Q: What does HSE give for Rh on Al's site in CuAu-ordered GaAlAs2 (P-4m2) (an ordered alloy)?
A: The zero-phonon energy for electron capture at a centre of charge 0 is 0.99 eV, the E_rel (e⁻ capture at q = 0) is 0.16 eV, the avg. phonon energy (e⁻ capture at q = 0) is 30 meV, the lower-bound estimate of the Huang–Rhys parameter S for electron trapping in charge state 0 is 5.6, the classical energy barrier to non-radiative electron capture by the defect in charge state 0 is 1.04 eV and the vertical emission energy for radiative electron capture by the 0 state is 0.83 eV.

Q: What does HSE give for the Si-Be pair (Si(Ga)–Be(Ga)) in beta-Ga₂O₃ (C2/m) (charge +1, spin 1/2, on the Ga site with 4 O at a mean 1.84 Å and the Ga site with 4 O at a mean 1.84 Å, about Cs symmetry)?
A: The total beryllium spin population is -0.01 electrons, the total gallium spin population is -0.01 electrons, the total oxygen spin population is 1.02 electrons and the total silicon spin population is 0.00 electrons.

Q: What does DD-PBE0 give for F interstitial in amorphous In-Zn-O (In:Zn = 2:1) (at a site where it rests at charge -1 as a fluoride ion, with F bonded to Zn at 1.91 Å, Zn at 2.22 Å, In at 2.37 Å, Fermi level at the conduction band minimum, against ½F2) (remark: a learned potential made the glass; not checked against measurements; one site in one model; includes a lasting rearrangement of the glass)?
A: The defect formation energy, q = -1 is -3.25 eV.

Task: estimate the r²SCAN result for Ni₂Al₃ (P3̄m1) (D513 structure, in tension along [10-10], other stresses relaxed) (remark: this method missed its lab check).
Answer: ideal tensile strength (first maximum of the true stress) 20.5 GPa and ideal strength normalized by Young's modulus 0.086

Task: estimate the r²SCAN result for an O atom (bonded to 3 In and 1 Ga; 3.25 Å from the defect) at an O vacancy (charge 0; the missing O was bonded to 2 In and 2 Ga; nearest metals Ga at 1.3 Å, In at 1.9 Å, In at 2.2 Å, Ga at 2.6 Å and Ga at 3.6 Å) in amorphous In-Ga oxide (In:Ga = 1:1) (remark: such values missed their lab check; a learned potential made the glass; the sign means little, as η is near 1).
Answer: electric quadrupole coupling constant C_Q of the O-17 nucleus -2.44 MHz and EFG asymmetry parameter η 0.98

Task: estimate the PBEsol ΔSCF on r2SCAN+rVV10 geometries result for a Cl atom (bonded to Si; accepting an H bond from O) of intact adsorbed SiCl4 on hydroxylated m-ZrO₂(1̄11) slab with 4.5 bridge-bonded OH per nm² of surface (coverage 0.75 per nm²) (remark: not checked against measurements; partly dissociated, with a bond stretched by over 18%; a bond of the surface opens).
Answer: Cl 2p3/2 core-level shift (CLS) from the line of Cl bound to Si in gas-phase SiCl₄ -3.34 eV

Q: What does r²SCAN give for positive (interstitial-type) Frank partial with an Pt interstitial in Si (Fd3̄m) (Burgers vector 1/3⟨111⟩, line along ⟨110⟩, fault plane (111), core structure: 5/7 ring, with every atom fourfold, one defect per 15.4 Å of line) (remark: this method missed its lab check)?
A: The binding energy to the dislocation (positive = attractive) at a Fermi level 0.16 eV above the VBM is 1.91 eV and the binding energy to the dislocation (positive = attractive) at a Fermi level 0.42 eV above the VBM is 1.91 eV.

Q: What does rev-vdW-DF2 give for NH₂ on the (321) surface of molybdenum precovered with 9.0 CO species per nm² (1.11 nm² cell) (remark: the layer rearranges into a lower form than its reference; the layer has a lower arrangement that the search missed; the search may have missed a lower arrangement of the layer)?
A: The smallest bond length between N of the adsorbate and Mo of the surface is 2.11 angstrom and the largest N-H bond length inside the adsorbate is 1.03 angstrom.

Q: What does rev-vdW-DF2 give for an ordered monolayer of the phosphonic acid C4H11O3P (R-PO(OH)2 → RPO3H* + ½ H2, R = butyl) on bare Pd(111) surface (3.81 molecules per nm², 1 per cell) (remark: this kind of calculation missed its lab check; r2SCAN+rVV10's magnetism here may be an artefact; such tilts were far too large)?
A: The inclination of the molecular tails to the surface normal is 61 deg.

Q: What does rev-vdW-DF2 give for substitutional B at a top-layer Al site of the Al-terminated NiAl(100) surface (remark: this method missed its lab check on pure metals; the clean slab may be magnetic)?
A: The E_form(B_Al) with respect to BH₃(g) − 3/2 H₂(g) and solid Al is -0.03 eV.

Task: estimate the transition-state theory with Eckart tunneling on PBE0-D3(BJ)//ωB97X-D3(BJ) result for the gas-phase abstraction Al(C2H5)3 + H → Al(C2H4)(C2H5)2 + H2.
Answer: base-10 logarithm of the limiting high-pressure rate constant k∞ in cm³ molecule⁻¹ s⁻¹ at 100 °C -10.0, base-10 logarithm of the limiting high-pressure rate constant k∞ in cm³ molecule⁻¹ s⁻¹ at 200 °C -10.2, base-10 logarithm of the limiting high-pressure rate constant k∞ in cm³ molecule⁻¹ s⁻¹ at 300 °C -10.3 and base-10 logarithm of the limiting high-pressure rate constant k∞ in cm³ molecule⁻¹ s⁻¹ at 400 °C -10.3

Task: estimate the DLPNO-CCSD(T)/CBS//B3LYP-D4 plus ωB97M-V/SMD solvation result for the aqueous reaction CH₃C(O)OOH + Si(OH)₃(Si(GeH₃)(SiH₃)₂) → CH₃COOH + Si(OH)₃(OSi(GeH₃)(SiH₃)₂) (undissociated molecules at 1 mol/L in pure water, no explicit solvent) (remark: checked against only a few measurements).
Answer: ΔG at 25 °C -523.2 kJ mol⁻¹

Task: estimate the r2SCAN+rVV10 result for the reaction Ca* + NbF5(g) → [1 Nb in Ca's place, with 3 F adsorbed]* + CaF2(g) at a top Ca atom (originally bonded to 5 O) on clean CaO(100) (1.37 nm² cell) (remark: not checked against measurements).
Answer: ΔE_rxn of the conversion -1.69 eV

Task: estimate the r2SCAN+rVV10 with PBEsol's Born charges and ε∞ result for rock-salt BaO with 2 Ca for Ba in 16 formula units (one quasi-random cell, stress-free, space group Fmmm, pseudocubic axes a ≤ b ≤ c, single domain at 0 K and fixed strain) (remark: not checked against measurements; functionals disagree on whether it's polar; its symmetry isn't settled).
Answer: c-axis large-signal dielectric constant κ for a ±1 MV/cm field swing 93.0, change in c-axis polarization from 0 to 1 MV/cm 8.15 μC cm⁻² and energy storage density at 1 MV/cm along c 2.10 J/cm³

Task: estimate the HSE result for a Rh-for-In substitution in InP (in its lowest form at each charge).
Answer: relaxation volume at charge +1, Fermi level at the top of the valence band -15.8 Å^3, Ω_rel for q = +1 with EF at the conduction-band minimum -1.6 Å^3, lower bound over defect orientations of the formation energy change per unit tensile biaxial strain in the (001) plane, charge +1, Fermi level at VBM 29 meV/%, largest (most positive) strain derivative of the formation energy among defect orientations, (001) biaxial tension, charge state +1, Fermi level at the valence band maximum 80 meV/%, dE_f/dε for uniaxial stress ∥ [110] (ε > 0 in tension, q = +1, EF = E_VBM, min. over orientations) -16 meV/% and strain coefficient of the formation energy (tension positive) for uniaxial loading along [110] with free lateral relaxation, most positive over orientations, charge +1, Fermi level at EV 45 meV/%

Q: What does HSE give for a B-for-Mg substitution in ordered Mg₀.₂₅Zn₀.₇₅Se (P4̄3m) (an ordered alloy)?
A: The shortest B–Se bond length, q = +1 is 2.12 angstrom and the B off-site displacement, q = +1 is 0.04 angstrom.

Task: estimate the r²SCAN result for Al on Si's site near the interface of SiO2 on Si(001) (model 3) (1.6 Å into the amorphous SiO2 from interface 2, at a site bonded to 4 O) (remark: one site in one model; shallow levels aren't counted).
Answer: equilibrium charge state for any Fermi level position in the Si gap -1 e

Q: What does DD-PBE0 on HSE06 geometries give for a Pd-for-Hf substitution in m-HfO₂ (charge +1, spin 1/2, about C1 symmetry, nucleus: O with 3 Hf at 2.03 to 2.16 Å, 2.94 Å from the atom with the most spin)?
A: The a_iso(¹⁷O) is -3.99 MHz, the ¹⁷O dipolar hyperfine coupling T (A∥ = a_iso + 2T) is -5.19 MHz, the nuclear quadrupole coupling constant of ¹⁷O is -1.13 MHz and the Voronoi spin population of the atom is 0.029 electrons.

Q: What does r²SCAN give for an O atom (bonded to 2 In and 2 Zn; 3.02 Å from the defect) at an O vacancy (charge 0; the missing O was bonded to 2 In and 2 Zn; nearest metals In at 1.7 Å, Zn at 2.1 Å, Zn at 2.4 Å, In at 2.6 Å and Zn at 3.2 Å) in amorphous In-Zn-O with In:Zn = 1:2 (remark: not checked against measurements; a learned potential made the glass; it may ionize in a larger cell; with the core hole its sign may differ)?
A: The initial-state O 1s core-level shift (CLS) from the mean O binding energy in the defect-free film is -0.15 eV and the defect-induced initial-state shift in the O 1s binding energy of the same atom is 0.02 eV.

Q: What does rev-vdW-DF2//r2SCAN+rVV10 give for the ligand transfer F* + Al(C2H5)3 → C2H5* + AlF(C2H5)2, which hands C2H5 to a top In atom (originally bonded to 3 O and 3 F) on F-terminated bixbyite In₂O₃(111) (3.4 F nm⁻²) (1.78 nm² cell) (remark: r2SCAN+rVV10 missed its lab check on barriers; a higher saddle may lie on the way; a lower path may exist; the barrier may be largely the molecule's release from another site; the reagent may bind far more strongly at the surface's O)?
A: The activation barrier relative to the adsorbed state is 1.12 eV and the effective barrier including desorption, defined as the largest rise from any state to a later state is 2.04 eV.

Task: estimate the HSE result for the H-Si pair (Hᵢ–Si(Al)) in θ-Al₂O₃ (charge +1, spin 1/2, on the Al site with 4 O at a mean 1.77 Å, about C1 symmetry, nucleus: O with 1 Si at 1.70 Å and 3 Al at 2.01 to 2.13 Å, 2.15 Å from the atom with the most spin) (remark: this charge is never the stable one).
Answer: p-projected spin magnetization within the atom's PAW sphere 0.035 electrons

Q: What does ωB97M-V/SMD//B3LYP-D4 give for the aqueous cleavage of the Sc-O bond of ScCl2(H2O)-OSc(OH)2(H2O) (a cluster model of Sc2O3) by H2O2 (keeping its O-O bond) (3 further explicit waters, etchant at 1 mol/L, a path on which the metal first binds the new group) (remark: this method missed its lab check; the change with temperature is unreliable; the metal has fewer neighbors than in many solids, so may react far more easily than its film; the metal may hold too few waters; ωB97M-V's barriers on metals are below measured ones; forms with a further bridge, which can be much lower, were left out)?
A: The Gibbs free energy barrier at 80 °C (largest rise from the reactants or any preceding minimum) is 54.9 kJ mol⁻¹ and the common logarithm of the transition-state theory (TST) rate per bond per second in 1 molar etchant at 80 °C is 4.7.

Task: estimate the G0W0@r2SCAN + r2SCAN relaxation energies result for a Pt-for-Ce substitution in ceria (CeO₂) (remark: spin-orbit coupling matters here, and is left out; less sure for a partly filled d or f shell; r2SCAN misplaces the host's 4f levels; the host's gap may be too narrow; not converged with the cell's size; not checked against measurements).
Answer: E(+3/+2) - E_VBM 0.69 eV

Q: What does RPBE give for Si₂H₆ on the unpassivated, Ti-terminated (111) surface of TiN (coverage 1.08 per nm², reacted: split into Si2H3 (on Ti) and 3 × H (on Ti), 3 Si-H bonds opened) (remark: the same calculation in r2SCAN+rVV10 missed its lab check; the slab's magnetism is unchecked; other products may be lower)?
A: The reactive adsorption energy relative to the gas-phase molecule (negative = exothermic) is -5.98 eV.

Q: What does r2SCAN ΔSCF on r2SCAN+rVV10 geometries give for a surface O atom (bonded to Si, and to Sb of the adsorbate; 0.3 Å below the adsorbate-free surface's top heavy atom) beside the adsorbed product of the step O-SbCl2* + H → O-SbCl* + HCl (earlier: SbCl3 binds at O-H and loses Cl as HCl) on α-cristobalite SiO2(101) with 4.9 single silanols per nm² (coverage 0.61 per nm²) (remark: its lab check passed, but had no case like this; the product may have lower forms; less sure, as electrons probably drifted into a level that the hole pulls down)?
A: The O 1s binding energy (referenced to the vacuum level of the adsorbate-free surface, calibrated to one measured line) is 537.13 eV, the O 1s relative binding energy (substrate line set to zero) is -0.84 eV and the final-state component of the O 1s CLS (referenced to the substrate line) is -0.63 eV.

Task: estimate the HSE result for near-interfacial O_i defect in an a-ZrO₂/a-Al₂O₃ stack (5.3 Å into the amorphous ZrO2 from interface 1, bonded to 1 O + 2 Zr at charge +2, bonded to 3 Zr at charge -2, Fermi level at the VBM of amorphous ZrO2, against O2 molecules) (remark: one site in one model; not checked against measurements).
Answer: formation energy (q = +1) -0.91 eV and formation energy (q = 0) 0.66 eV

Task: estimate the transition-state theory on HSE06-D3(BJ)//r2SCAN+rVV10 result for the ligand transfer Cl* + HI → I* + HCl, which hands I to a top Cu atom (originally bonded to 3 Cl) on CuCl(110) (1.60 nm² cell) (remark: r2SCAN+rVV10 missed its lab check on barriers; a lower path may exist; the whole slab distorted, so it may not be the real surface).
Answer: log10 of the rate per empty site in s⁻¹ for gas-phase reactant at 1 Torr crossing the barrier at 150 °C 3.7, log10 of the rate per empty site in s⁻¹ for gas-phase reactant at 1 Torr crossing the barrier at 250 °C 3.3, log10 of the rate per empty site in s⁻¹ for gas-phase reactant at 1 Torr crossing the barrier at 350 °C 3.1, base-10 logarithm of the forward rate constant in s⁻¹ at 150 °C, with the adsorbed state as the initial state 7.8, base-10 logarithm of the forward rate constant in s⁻¹ at 250 °C, with the adsorbed state as the initial state 8.5 and base-10 logarithm of the forward rate constant in s⁻¹ at 350 °C, with the adsorbed state as the initial state 9.0

Q: What does PBE0-D3(BJ)//ωB97X-D3(BJ) give for the formation of Zr(N(CH₃)₂)3(SiH₃) and HN(CH₃)₂ from Zr(N(CH₃)₂)4 and SiH₄ in the gas phase (remark: not checked against measurements)?
A: The 298 K reaction enthalpy is 68.8 kJ mol⁻¹.

Task: estimate the DD-RSH-CAM result for a Rh-for-In substitution in ordered In₀.₇₅Al₀.₂₅As (P4̄3m) (an ordered alloy).
Answer: photoluminescence linewidth at 300 K for recombination of a valence-band hole with the defect in charge state -1 0.21 eV

Task: estimate the HSE result for interstitial H near the interface of amorphous La2O3 on amorphous HfO2 (5.2 Å into the amorphous HfO2 from interface 1, bonded to 1 O at charge +1, bonded to 3 Hf at charge -1) (remark: one site in one model).
Answer: total spin magnetisation in charge state -1 0.00 Bohr magnetons, length of the shortest bond formed by the H atom, with Hf, charge state -1 1.954 angstrom and Q(H) from IAO analysis, charge state -1 -0.25 e

Task: estimate the rev-vdW-DF2 result for Ni(acac)2 adsorbed on Ni/Si-terminated NiSi(010) (axes b < a < c) (acac: acetylacetonate) (remark: this method missed its lab check on binding energies).
Answer: adsorption Gibbs free energy ΔG_ads(T, p) at T = 200 °C and p = 10 Pa, harmonic approximation -2.30 eV, adsorption Gibbs free energy ΔG_ads(T, p) at T = 300 °C and p = 10 Pa, harmonic approximation -1.99 eV and adsorption Gibbs free energy ΔG_ads(T, p) at T = 400 °C and p = 10 Pa, harmonic approximation -1.68 eV

Task: estimate the rev-vdW-DF2 with HSE06 band edges result for a Zn-for-Ti substitution in rhombohedral BaTiO₃ (with the pure elements as reservoirs) (remark: not checked against measurements).
Answer: formation energy with the Fermi level at midgap 6.38 eV and equilibrium charge state for a mid-gap Fermi level -2 e